Relaxed structures from a DFT study of these cases:
- solid Fe(C7H6N)(C5H5) (C7H6N has SMILES N#CC[c-]1cccc1); molecular crystal
- gaseous Fe(C7H6N)(C5H5) (C7H6N has SMILES N#CC[c-]1cccc1)

They can include metastable forms, forms that only their symmetry keeps from distorting, and reference structures, such as a clean host or a free molecule. Many lattices were held, and may come from another functional.

The crystal (Fe(C7H6N)(C5H5)), relaxed in rev-vdW-DF2 with the lattice free:
{"group": "P2_1/c", "cell": {"a": 13.015, "b": 7.482, "c": 10.16, "beta": 104.19}, "sites": [["C", "4e", 0.0509, 0.628, 0.8915], ["C", "4e", 0.0945, 0.7216, 0.4794], ["C", "4e", 0.2049, 0.6775, 0.4677], ["C", "4e", 0.2217, 0.1484, 0.1843], ["C", "4e", 0.2309, 0.557, 0.3705], ["C", "4e", 0.2493, 0.2311, 0.5885], ["C", "4e", 0.302, 0.7476, 0.0477], ["C", "4e", 0.3175, 0.071, 0.2646], ["C", "4e", 0.3438, 0.5557, 0.3917], ["C", "4e", 0.3625, 0.2333, 0.61], ["C", "4e", 0.3878, 0.6765, 0.5006], ["C", "4e", 0.4047, 0.1441, 0.2187], ["Fe", "4e", 0.3019, 0.0176, 0.0641], ["H", "4e", 0.0415, 0.606, 0.4474], ["H", "4e", 0.0928, 0.7436, 0.0846], ["H", "4e", 0.1422, 0.118, 0.1946], ["H", "4e", 0.1743, 0.0227, 0.7973], ["H", "4e", 0.1939, 0.1556, 0.5104], ["H", "4e", 0.3084, 0.6545, 0.1317], ["H", "4e", 0.3226, 0.5301, 0.8431], ["H", "4e", 0.388, 0.0282, 0.8375], ["H", "4e", 0.4079, 0.1582, 0.5519], ["H", "4e", 0.4719, 0.7011, 0.5431], ["H", "4e", 0.4879, 0.1093, 0.2568], ["N", "4e", 0.0197, 0.5074, 0.8204]]}

A free molecule (12 C, 1 Fe, 11 H and 1 N atoms), relaxed in rev-vdW-DF2:
25
pbc="F F F"
H -0.175 -1.007 -2.63
H -1.483 0.166 -2.395
H -0.326 2.948 0.026
H 0.621 2.247 2.467
H 1.092 1.588 -1.845
H 2.623 0.453 2.107
H 2.913 0.044 -0.557
H 0.504 -1.941 2.267
H -1.497 -0.147 2.627
H 0.775 -2.372 -0.399
H -2.463 0.532 0.183
N -2.874 -2.622 -2.907
C -2.099 -1.828 -2.558
C -1.126 -0.834 -2.098
C 0.492 2.258 0.22
C 0.994 1.889 1.51
C 1.24 1.536 -0.768
C 2.052 0.941 1.32
C 2.204 0.723 -0.088
C -0.099 -1.491 1.482
C -1.157 -0.543 1.672
C 0.048 -1.716 0.075
C -1.665 -0.18 0.384
C -0.913 -0.896 -0.608
Fe 0.316 0.25 0.511

A free molecule (12 C, 1 Fe, 11 H and 1 N atoms), relaxed in rev-vdW-DF2:
25
pbc="F F F"
H -0.837 2.246 -2.628
H 0.376 2.568 -1.377
H 2.553 0.618 1.344
H 0.197 1.949 1.617
H 2.064 -2.024 1.704
H -1.736 0.135 2.127
H -0.586 -2.326 2.195
H 1.581 -2.285 -1.48
H -1.041 -2.723 -0.942
H 1.93 0.384 -1.83
H -2.313 -0.323 -0.958
N -2.442 2.829 0.022
C -1.599 2.473 -0.695
C -0.545 1.999 -1.59
C 1.588 0.173 1.578
C 0.347 0.876 1.719
C 1.33 -1.223 1.769
C -0.679 -0.085 1.998
C -0.071 -1.383 2.03
C 0.801 -1.528 -1.438
C -0.585 -1.759 -1.156
C 0.988 -0.119 -1.62
C -1.259 -0.495 -1.165
C -0.286 0.522 -1.445
Fe 0.225 -0.498 0.22

A free molecule (12 C, 1 Fe, 11 H and 1 N atoms), relaxed in rev-vdW-DF2:
25
pbc="F F F"
H 1.478 2.345 2.233
H 1.208 0.63 2.586
H -0.13 -2.079 1.714
H -2.192 -0.365 1.292
H 0.657 -3.05 -0.692
H -2.69 -0.298 -1.368
H -0.93 -1.954 -2.597
H 2.197 -0.324 -2.221
H 0.121 1.34 -2.748
H 2.622 -0.309 0.46
H -0.741 2.379 -0.392
N -1.607 2.042 2.774
C -0.523 1.791 2.435
C 0.832 1.48 1.991
C -0.582 -1.845 0.752
C -1.677 -0.947 0.532
C -0.168 -2.362 -0.519
C -1.938 -0.911 -0.876
C -1.008 -1.785 -1.525
C 1.651 0.27 -1.49
C 0.556 1.15 -1.769
C 1.874 0.274 -0.076
C 0.1 1.701 -0.528
C 0.911 1.155 0.522
Fe -0.02 -0.329 -0.491
